r2SCAN predicts that ZrAgGe2 (P4/nmm) has a crystallographic density Dx of 7.915 g cm⁻³, a mean distance to the closest neighbouring atom of 2.759 Å, an a of 3.861 Å, a length of lattice vector c of 9.690 Å and an average of the 8 shortest interatomic distances from the Ag site of 2.742 Å.
r2SCAN gives monoclinic AlCdSbO (Cm, monoclinic) a crystallographic density Dx of 5.109 g cm⁻³, a mean distance to the closest neighbouring atom of 2.137 Å and an average nearest-neighbor distance for oxygen atoms of 1.756 Å.